monoclinic ZrO2 (P21/c), C(O)–Si(Zr) complex, charge -1, spin 1/2, on the O site with 4 Zr at a mean 2.21 Å, about C1 symmetry, nucleus: Zr with 6 O at 2.04 to 2.30 Å and 1 C at 2.38 Å, 2.38 Å from the atom with the most spin by PBEsol on HSE06 geometries (remark: this charge is never the stable one; the isotropic part is numerically unsure by about 3 MHz; the isotropic part lacks core polarization) → isotropic component of the ⁹¹Zr hyperfine tensor -51.3 MHz